| Crystal | Case | Method | Remark | Result |
|---|---|---|---|---|
| Si(100)-(2×1), with one H on each dimer atom | reaction Si-H* + Ta(NMe2)5 → Si-NMe2* + TaH(NMe2)4 (ligand's swap with surface hydrogen), 1.18 nm² cell | RPBE//r2SCAN+rVV10 | not checked against measurements | binding energy of the reactant to the surface (negative if bound) 0.62 eV; net energy change from isolated reactants to isolated products 0.06 eV; energy of reaction with all products still adsorbed, relative to the isolated reactants 2.39 eV; volatile by-product desorption energy -2.33 eV |
| clean (2×2)-reconstructed GaAs(111)B surface | reaction PH2C(CH3)3(g) → PHC(CH3)3* + H* (dissociative adsorption) at two atoms of one trimer (bare As and bare As), 1.66 nm² surface cell | r2SCAN+rVV10 | not checked against measurements | E_ads of the unreacted molecule (negative = bound) -0.42 eV; energy of the product relative to the separated reactants -0.02 eV |
| monoclinic HfO₂(001) bearing 7.6 bridging OH per nm² (hydroxylated) | reaction O-AlMeCl* + H2O → O-AlCl(OH)* + CH4 (co-reactant's ligand exchange; following O-H* + AlMe2Cl → O-AlMeCl* + CH4; the grafted Al is bonded to two O and one OH of the surface), 1.06 nm² supercell | rev-vdW-DF2//r2SCAN+rVV10 | not checked against measurements | binding energy of the reactant to the surface (negative if bound) -0.98 eV; net energy change from isolated reactants to isolated products -1.50 eV; E(separated products) − E(separated reactants) at the best site found -1.89 eV; energy of reaction with all products still adsorbed, relative to the isolated reactants -1.71 eV; volatile by-product desorption energy 0.21 eV |
| H/Ge(110) | reaction GaCl3(g) + H* → GaCl2* + HCl(g) (exchange with a surface group; the two bonds swap partners) at a surface Ge atom, 1.36 nm² surface cell | r2SCAN+rVV10 | not checked against measurements | E_ads of the unreacted molecule (negative = bound) -0.71 eV; E(separated products) − E(separated reactants) 0.08 eV; E(adsorbed products) − E(separated reactants), before desorption -0.21 eV; energy of desorption of the gaseous product 0.29 eV |
| AlN(101̄0) passivated with one NH₂ group per top-layer Al and one H atom per top-layer N | reaction N-H* + AlH3(NMe3) → N-AlH2(NMe3)* + H2 (first ligand exchange), 0.93 nm² supercell | HSE06-D3(BJ)//r2SCAN+rVV10 | not checked against measurements | binding energy of the reactant to the surface (negative if bound) -1.11 eV; E(separated products) − E(separated reactants) at the best site found -1.81 eV |
| amorphous-phase Al₂O₃, θ(F) = 7.2 nm⁻² | ligand transfer F* + Zn(CH3)2 → CH3* + ZnF(CH3), which hands CH3 to a top Al atom (originally bonded to 2 O and 2 F), 1.11 nm² surface cell | HSE06-D3(BJ)//r2SCAN+rVV10 | not checked against measurements; one patch of a glass that a learned potential made; the surface is metastable, as it has a lower form | adsorption energy E_ads prior to reaction, with negative values for exothermic adsorption -0.63 eV; energy of reaction between the separated reactants and the separated products 0.67 eV; energy of the adsorbed products relative to the separated reactants, before desorption -1.05 eV; ΔE_des of the gaseous product 1.73 eV |
| (100) surface of δ-ZnCl₂ | ligand transfer Cl* + Sn(acac)2 → acac* + SnCl(acac), which hands acac to a top Zn atom (originally bonded to 4 Cl), 1.82 nm² surface cell | r2SCAN+rVV10 | not checked against measurements | adsorption energy E_ads prior to reaction, with negative values for exothermic adsorption -0.65 eV; energy of the adsorbed products relative to the separated reactants, before desorption 0.43 eV; reaction energy with the surface in its lowest-energy configuration found, separated reactants to separated products -0.11 eV |
| WS₂ (monolayer) | etch step O3(g) → O (on 1 S) + O2 (near the surface, with no covalent bond to it) (O3 breaking its O-O bond), 1.39 nm² surface cell | r2SCAN+rVV10 | not checked against measurements | adsorption energy E_ads prior to reaction, with negative values for exothermic adsorption -0.27 eV |
| adsorbate-free Ge(001)-(2×1) | reaction H2O(g) → OH* + H* (dissociative adsorption; OH goes to the Ge atom and H to the Sn atom) at the two atoms of one dimer (bare Ge and bare Sn), 2.56 nm² surface cell | RPBE//r2SCAN+rVV10 | not checked against measurements | E_ads of the unreacted molecule (negative = bound) -0.21 eV; energy of the product relative to the separated reactants -0.24 eV |
| hydroxylated In₂O₃ (bixbyite) (111), 3.4 bridging OH/nm^2 | reaction O-H* + InMe2(dmp) → O-InMe(dmp)* + CH4 (first ligand exchange; dmp = 3-dimethylaminopropyl), 1.78 nm² surface cell | HSE06-D3(BJ)//r2SCAN+rVV10 | not checked against measurements; a bond of the adsorbed molecule has already changed | E_ads of the unreacted molecule (negative = bound) -1.59 eV |
| hydroxylated anatase TiO2(001), with 4.7 terminal OH per nm² | reaction OH* + H2S → SH* + H2O (surface group's replacement), 1.28 nm² cell | ωB97M-V//r2SCAN+rVV10 | not checked against measurements | E_ads of the unreacted molecule (negative = bound) -0.39 eV; E(separated products) − E(separated reactants) 0.68 eV; energy of the separated products relative to the separated reactants, at the best site found 0.52 eV; E(adsorbed products) − E(separated reactants), before desorption 0.07 eV; energy of desorption of the gaseous product 0.61 eV |
| adsorbate-free Ni(111) | reaction AlMe3 → AlMe2* + Me* (dissociative adsorption), 0.83 nm² surface cell | RPBE//r2SCAN+rVV10 | not checked against measurements | E_ads of the unreacted molecule (negative = bound) -0.09 eV; energy of the product relative to the separated reactants -0.41 eV |